{"formula": "InAlSb2", "sg": "P3m1", "xc": "LDA", "calculated band gap [eV]": 0.18}
{"formula": "cuprite-type disilver oxide", "xc": "HSE06+D3(BJ)", "calculated band gap [eV]": 1.20, "experiment": "band gap 1.2 eV (approximate value)"}